| Formula | Symmetry | Case | Method | Remark | Result |
|---|---|---|---|---|---|
| monoclinic HfO2 | P21/c | Y on Hf's site next to interstitial H, in its lowest form at each charge | DFT-HSE06 | the pair may not be bound; not checked against measurements | change in formation energy at a hydrostatic volume change of -1.5% (charge -2, Fermi level at the valence band top) 213 meV; change in formation energy at a hydrostatic volume change of +1.5% (charge -2, Fermi level at the valence band top) -176 meV; change in formation energy at -2% biaxial strain in the (001) plane (charge -2, Fermi level at the valence band top) 479 meV; change in formation energy at +2% biaxial strain in the (001) plane (charge -2, Fermi level at the valence band top) -400 meV; change in formation energy at -1% strain under uniaxial stress along [100] (charge -2, Fermi level at the valence band top) 132 meV; change in formation energy at +1% strain under uniaxial stress along [100] (charge -2, Fermi level at the valence band top) -137 meV |
| HfZrO₄ (hafnium zirconium oxide) | #7 | complex formed by a substitutional tantalum impurity at the hafnium site and a substitutional lanthanum impurity at the zirconium site, an ordered alloy, in its lowest form at each charge | DFT-HSE06 | the supercell may bias an open shell's anisotropy; not checked against measurements | change in formation energy at a hydrostatic volume change of -1.5% (charge -1, Fermi level at the valence band top) 250 meV; change in formation energy at a hydrostatic volume change of +1.5% (charge -1, Fermi level at the valence band top) -236 meV; change in formation energy at -2% biaxial strain in the (001) plane (charge -1, Fermi level at the valence band top) 423 meV; change in formation energy at +2% biaxial strain in the (001) plane (charge -1, Fermi level at the valence band top) -392 meV; change in formation energy at -1% strain under uniaxial stress along [100] (charge -1, Fermi level at the valence band top) 26 meV; change in formation energy at +1% strain under uniaxial stress along [100] (charge -1, Fermi level at the valence band top) -26 meV |
| ZB GaAs | - | complex formed by a substitutional nitrogen impurity at the arsenic site and a substitutional copper impurity at the gallium site, in its lowest form at each charge | DFT-HSE06 | - | change in formation energy at a hydrostatic volume change of -1.5% (charge -2, Fermi level at the valence band top) -230 meV; change in formation energy at a hydrostatic volume change of +1.5% (charge -2, Fermi level at the valence band top) 215 meV; change in formation energy at -2% biaxial strain in the (001) plane in the most favourable orientation (charge -2, Fermi level at the valence band top) -534 meV; change in formation energy at +2% biaxial strain in the (001) plane in the most favourable orientation (charge -2, Fermi level at the valence band top) 36 meV; change in formation energy at -1% strain under uniaxial stress along [110] in the most favourable orientation (charge -2, Fermi level at the valence band top) -215 meV; change in formation energy at +1% strain under uniaxial stress along [110] in the most favourable orientation (charge -2, Fermi level at the valence band top) 3 meV |
| α-Al₂O₃ | #167 | complex formed by a substitutional carbon impurity at the oxygen site and a substitutional carbon impurity at the aluminum site, in its lowest form at each charge | DFT-HSE06 | not checked against measurements | change in formation energy at a hydrostatic volume change of -1.5% (charge -1, Fermi level at the valence band top) 76 meV; change in formation energy at a hydrostatic volume change of +1.5% (charge -1, Fermi level at the valence band top) -84 meV; change in formation energy at -2% biaxial strain in the (001) plane (charge -1, Fermi level at the valence band top) -164 meV; change in formation energy at +2% biaxial strain in the (001) plane (charge -1, Fermi level at the valence band top) -107 meV; change in formation energy at -1% strain under uniaxial stress along [100] in the most favourable orientation (charge -1, Fermi level at the valence band top) -33 meV; change in formation energy at +1% strain under uniaxial stress along [100] in the most favourable orientation (charge -1, Fermi level at the valence band top) -30 meV |
| α-quartz SiO2 | P3221 | Zr on Si's site next to interstitial K, in its lowest form at each charge | DFT-HSE06 | depends on the cell's size; not checked against measurements | change in formation energy at a hydrostatic volume change of -1.5% (charge +1, Fermi level at the valence band top) 156 meV; change in formation energy at -2% biaxial strain in the (001) plane (charge +1, Fermi level at the valence band top) 424 meV; change in formation energy at -1% strain under uniaxial stress along [100] in the most favourable orientation (charge +1, Fermi level at the valence band top) 29 meV |
| MgO | Fm-3m | Sc on Mg's site next to a vacancy of O, in its lowest form at each charge | DFT-HSE06 | not checked against measurements | change in formation energy at a hydrostatic volume change of -1.5% (charge +1, Fermi level at the valence band top) 96 meV; change in formation energy at a hydrostatic volume change of +1.5% (charge +1, Fermi level at the valence band top) -96 meV; change in formation energy at -2% biaxial strain in the (001) plane in the most favourable orientation (charge +1, Fermi level at the valence band top) 208 meV; change in formation energy at +2% biaxial strain in the (001) plane in the most favourable orientation (charge +1, Fermi level at the valence band top) -156 meV; change in formation energy at -1% strain under uniaxial stress along [110] in the most favourable orientation (charge +1, Fermi level at the valence band top) 70 meV; change in formation energy at +1% strain under uniaxial stress along [110] in the most favourable orientation (charge +1, Fermi level at the valence band top) 1 meV |
| monoclinic ZrO₂ | #14 | complex formed by a substitutional titanium impurity at the zirconium site and a substitutional calcium impurity at the zirconium site, in its lowest form at each charge | DFT-HSE06 | not checked against measurements | change in formation energy at a hydrostatic volume change of -1.5% (charge -2, Fermi level at the valence band top) 96 meV; change in formation energy at a hydrostatic volume change of +1.5% (charge -2, Fermi level at the valence band top) -73 meV; change in formation energy at -2% biaxial strain in the (001) plane (charge -2, Fermi level at the valence band top) 218 meV; change in formation energy at +2% biaxial strain in the (001) plane (charge -2, Fermi level at the valence band top) -164 meV; change in formation energy at -1% strain under uniaxial stress along [100] (charge -2, Fermi level at the valence band top) 95 meV; change in formation energy at +1% strain under uniaxial stress along [100] (charge -2, Fermi level at the valence band top) -94 meV |